Formula	Case	Functional	Remark	Formation energy relative to Rh(s), CH<sub>4</sub>(g), H<sub>2</sub>O(g) and H<sub>2</sub>(g) [eV]
Rh(acac)2* on the Rh(211) surface	acac: acetylacetonate	r2SCAN+rVV10//rev-vdW-DF2	the same calculation in rev-vdW-DF2 missed its lab check; the slab's lower magnetic state isn't used	8.64